Computed values

## hexagonal NiSi (P6_3/mmc)
WC results
density of states within about 0.2 eV of the Fermi energy: 0.478 states/eV per atom
⟨vF⟩: 7.078 10⁵ m/s

## trigonal AgAuCl6 (P312), applied [0001]–[1-100] shear of +1.12%
HSE results
calculated bandgap energy: 0.81 eV

## LaRhSi2 (R-3m)
AM05 results
density of states within about 0.2 eV of the Fermi energy: 0.386 states/eV per atom
⟨vF⟩: 4.384 10⁵ m/s

## monoclinic Al2Ni3Co (P2/m)
MACE-MPA-0 (machine-learned potential) results
frequency of the lowest Γ-point optical mode (negative values denote imaginary frequencies): 98.77 cm^-1

## Cu5In (C2/m)
r²SCAN results
frequency of the lowest Γ-point optical mode (negative values denote imaginary frequencies): 74.48 cm^-1

## rhombohedral GaCuPdBa (R3m), +3% biaxial strain in (0001), no Poisson relaxation
AM05 results
density of states within about 0.2 eV of the Fermi energy: 0.603 states/eV per atom
⟨vF⟩: 5.010 10⁵ m/s
E(ε) − E(0): 20.96 meV per atom
average in-plane stress (tensile positive): 4.751 GPa

## trigonal Ti6CO2 (P-31m)
MS1 results
density of states within about 0.2 eV of the Fermi energy: 0.753 states/eV per atom

## orthorhombic BiAu (Cmcm)
LDA results
density of states within about 0.2 eV of the Fermi energy: 0.434 states/eV per atom
⟨vF⟩: 8.270 10⁵ m/s

## tetragonal InPd5P (P4/mmm)
r²SCAN results
volume per atom: 15.5 Å³/atom

## monoclinic ordered Cd0.6Hg0.4Se0.6Te0.4 (Cm)
r²SCAN results
calculated density: 6.498 g/cc
⟨dNN⟩: 2.695 Å
lattice parameter a: 23.20 Å
b: 4.473 Å
c lattice constant: 6.295 Å
β (conventional cell): 105.7 °

## tetragonal CuV2ZrN (P4/mmm), lattice fixed to that of ZrTi2CuN
r²SCAN results
⟨dNN⟩: 2.240 Å
average nearest-neighbor distance at the 2-coordinate V site: 2.039 Å

## CaLaNiCu (Amm2), -4.5% uniaxial strain along [001]
r²SCAN results
volume per atom: 22.9 Å³/atom

## rhombohedral RuNaF6 (R-3), +1% biaxial strain in (0001), no Poisson relaxation
PET-OMat-S (machine-learned potential) results
remark: doubtful: it relaxed to a cell whose proportions differ from the given one's by over 8%; without LO-TO splitting
highest phonon wavenumber at q = 0 (without LO–TO splitting): 633 cm^-1

## Cd2HfSnO6 (R3), +3% biaxial strain in the (0001) plane
MACE-MPA-0 (machine-learned potential) results
volume per atom: 13.3 Å³/atom

## orthorhombic ordered Zn0.2Cd0.8Se0.2Te0.8 (Imm2)
HSE results
remark: without LO-TO splitting
highest phonon wavenumber at q = 0 (without LO–TO splitting): 185 cm^-1

## Mo5W3 (Cmmm)
r²SCAN results
calculated bandgap energy: 0.00 eV

## hexagonal RhMo2C (P6_3/mmc)
LDA results
formation energy: -0.10 eV/atom

## tetragonal Mg3BN3 (P4/mmm), +1.6% (001) biaxial strain
HSE results
calculated bandgap energy: 1.19 eV

## Rb2InBiI6 (R3), at 3 GPa
GGA-PBEsol results
volume per atom: 38.2 Å³/atom

## WNi3Zn2 (P4/mmm)
HSE results
density of states within about 0.2 eV of the Fermi energy: 0.392 states/eV per atom

## orthorhombic In3NP2 (Imm2)
r²SCAN results
volume per atom: 21.9 Å³/atom

## tetragonal Zn5CdTe6 (P-4m2)
r²SCAN results
remark: without LO-TO splitting
highest phonon wavenumber at q = 0 (without LO–TO splitting): 197 cm^-1

## gamma-InSe, +1.2% (0001) biaxial strain
LDA results
E(ε) − E(0): 1.925 meV per atom
average in-plane stress (tensile positive): 0.888 GPa

## rhombohedral Lu2MgSiO6 (R-3)
GGA-PBEsol results
remark: doubtful
directionally averaged hole effective mass (harmonic mean): 2.176 m_e